DFT results

compound; method; remark; result
La0.9Hf0.1O1.13N0.28/4H-SiC interface; r2SCAN with hybrid band edges; a learned potential made the glass; band offset VBM(4H-SiC) − VBM(La0.9Hf0.1O1.13N0.28) 0.285 eV
BO0.91N0.39/4H-SiC interface; r2SCAN with hybrid band edges; a learned potential made the glass; band offset VBM(4H-SiC) − VBM(B1O0.91N0.39) 1.243 eV